Simulation summary

formula, case, functional, remark, +2/+1 trap level above the valence band edge of amorphous ZrO2 [eV], "separation between the amorphous ZrO2 conduction-band edge and the +2/+1 trap level, EC − Et [eV]", +2/+1 trap level above the valence band edge of amorphous Al2O3 [eV], "separation between the amorphous Al2O3 conduction-band edge and the +2/+1 trap level, EC − Et [eV]"
an O vacancy near the interface of amorphous ZrO2 on amorphous Al2O3, "0.1 Å into the amorphous Al2O3 from interface 1, at a site bonded to 2 Al + 1 Zr", HSE06 hybrid DFT, one site in one model; a metastable level; the glass itself may hold the carrier; includes a wider rearrangement of the stack; not converged with the cell's size; a lower structure may be missing; this method missed its lab check, 4.72, 0.34, 4.77, 0.67